DFT results

tetragonal NaCdPS$_{4}$ (I$\bar{4}$) was studied in PBEsol, where its volume equals 26.1 Å³/atom.